Computed values

Calculations on NbMnCl₆ (No. 10) with r2SCAN+U+rVV10 yield a largest atom-resolved magnetic moment of 4.38 Bohr magnetons, a μ_0M_s of 0.00 T and an energetic preference for ferromagnetism over the lowest-lying alternative ordering of -17 meV per magnetic atom.

Calculations on BaNi2F6 (P4/mmm) with r2SCAN linear response yield a spin-wave bandwidth (linear response) of 97 meV, a Curie-Weiss temperature from linear response of -360 K and a spin-wave velocity vsw from linear-response theory of 34.1 km/s.

Calculations on Ti₂MnCl₆ (No. 12) with r2SCAN+U+rVV10 yield a mean atomic volume of 22.9 Å^3/atom.

Calculations on ZnGaTiN3 (R3m) with r²SCAN yield a magnetization M of 0.00 μB/atom.

With PBE, we obtain for LaBaNaTe₃ (No. 63) a density of 5.11 g/cc, an E_compound − E_competing phases of 94 meV per atom and a cohesive energy of the solid of 3.86 eV atom⁻¹.

Calculations on RbNa2Zn3As3 (P63/mcm) with r²SCAN yield a magnetization M of 0.00 μB/atom.

With r2SCAN+rVV10, harmonic, we obtain for ordered Cs₀.₈K₀.₂Br (No. 166) a frequency of the lowest-lying optic mode at the Brillouin-zone centre (r²SCAN, imaginary taken as negative) of 27 1/cm, a frequency of the top phonon branch at Γ at the r2SCAN level, ignoring LO-TO splitting of 134 1/cm, a min. cell-doubling phonon freq. (r2SCAN, imaginary as negative) of 14 1/cm, a wavenumber of the largest imaginary mode at the r²SCAN level (written as negative, 0 if absent) of 0 1/cm, a highest phonon frequency calculated with r2SCAN of 140 1/cm and an average phonon frequency (r2SCAN) of 68 1/cm.

Calculations on orthorhombic lanthanum gallium oxide with HSE06 yield a calculated min. direct gap of 5.50 eV. In the lab, it shows a band gap of 4.4 eV (orthorhombic perovskite).

With PBEsol, we obtain for Cr₂Cs₃F₁₂ (No. 160) a density of 3.53 g/cc and a DOS at EF of 1.79 per eV per atom.

Calculations on Si₂N₂H₃Cl₁₃ (No. 1) with r2SCAN+D4 yield a density of 1.85 g/cc.

Calculations on Be₂ZnLi₂Se₄ (No. 121) with r2SCANh yield a calculated band gap of 3.08 eV.

Calculations on GdMn2 (Fd-3m) with r2SCAN+rVV10 yield a shear modulus G of 42 GPa and an E-modulus of 101 GPa.

Calculations on HfTeSe (No. 156) with r2SCAN+D3 yield a formation energy from the elements of -1.26 eV atom⁻¹.

Calculations on CeMn2Co3P3 (Cmcm) with PBE yield a formation energy from the elements of -0.75 eV atom⁻¹.

Calculations on BaHgSnTe4 (I-4) with r2SCAN+rVV10 yield a magnetization M of 0.00 μB/atom.

With r²SCAN, we obtain for LuTlCs₂F₆ (No. 225) a formation energy from the elements of -3.33 eV atom⁻¹.

Calculations on Al₂MgSe₄ (No. 160) with HSEsol yield a calculated band gap of 0.65 eV.

With HSE06, we obtain for Mg3SnTe4 (P-3m1) a calculated band gap of 0.87 eV.

Calculations on Cu₅Li₂S₅ (No. 156) (spin-paired calculation) with r²SCAN yield a mean atomic volume of 15.9 Å^3/atom.

Calculations on ZrNI (R-3m) with rev-vdW-DF2 yield a mean atomic volume of 21.0 Å^3/atom.

Calculations on BeMgH₄ (No. 82) with r²SCAN yield a mean atomic volume of 11.1 Å^3/atom.

Calculations on EuLi₄Sb₂ (No. 166) with r2SCAN+rVV10 yield a mean atomic volume of 22.3 Å^3/atom.

Calculations on Bi₄AgMn₄Na₃ (No. 107) with r2SCAN+rVV10 yield a formation energy from the elements of -0.21 eV atom⁻¹.

Calculations on CuNiF6 (P-1) with r2SCAN+U yield a density of 4.50 g/cc and an E_compound − E_competing phases of 18 meV per atom.